Simulation summary

| formula | space group | case | method | remark | result |
|---|---|---|---|---|---|
| rhombohedral AgBiSe2 | R-3m | neutral Ag-on-Bi antisite, 28-atom cell, from the pure elements | DFT-LDA | doubtful: it includes the strain energy of another functional's geometry | defect formation energy 1.2 eV |
| HfZr₂N₃ | No. 164 | Nb-for-Zr substitution (site 2 of 3), dopant: Nb, 8.33% | DFT-LDA | - | density of states within about 0.4 eV of the Fermi level 0.317 states/eV per atom |